First-principles data

With PBEsol, we obtain for the (101) facet of Ir-Pt-Sn compound IrPtSn4 (P4/mmm) (7.4 Å slab) an E_surf of 0.75 J/m2.
With r2SCAN, we obtain for the (010) facet of Ba-In-Ga compound BaIn2Ga (Amm2) (10.1 Å slab) an E_surf of 0.48 J/m2.
Calculations on the (110) facet of protactinium tetrachloride (I41/amd) (8.8 Å slab) with SevenNet-0 (machine-learned potential) yield an E_surf of 0.13 J/m2.
With HSE06, we obtain for the (100) facet of LaNi2GeN (Cmcm) (7.3 Å slab) (remark: doubtful: it includes the strain energy of another functional's geometry) an E_surf of 1.52 J/m2.
Calculations on the (100) surface of LaBi3 (I4/mmm) (4.7 Å film) with SevenNet-l3i5 (machine-learned potential) yield an E_surf of 0.52 J/m2.
With r2SCAN, we obtain for the (100) facet of Cs2TeCl4Br2 (I4/mmm) (7.5 Å slab) an E_surf of 0.10 J/m2.
With r2SCAN, we obtain for the (10-11) facet of Ru-Rh compound RuRh4 (R-3m) (6.9 Å slab) an E_surf of 2.68 J/m2.
Calculations on the (100) facet of Ni-Sn compound Ni3Sn (I4/mmm) (3.8 Å slab) with r2SCAN yield an E_surf of 1.75 J/m2.
With r2SCAN, we obtain for the (110) facet of strontium calcium mercury phosphide (SrCaHgP2) (Cmc21) (12.3 Å slab) an E_surf of 0.98 J/m2.
With r2SCAN, we obtain for the (11-20) surface of MnPtAl (P63/mmc) (4.3 Å film) (remark: doubtful: it includes the strain energy of another functional's geometry) an E_surf of 1.67 J/m2.
Calculations on the (11-20) facet of RbMgSbBr6 (P312) (14.1 Å slab) with SOGGA (remark: doubtful: it includes the strain energy of another functional's geometry) yield an E_surf of 0.15 J/m2.
Calculations on the (001) facet of Co-Pt-Ni compound Co2PtNi2 (C2/m) (8.1 Å slab) with r2SCAN (remark: doubtful: it includes the strain energy of another functional's geometry) yield an E_surf of 2.43 J/m2.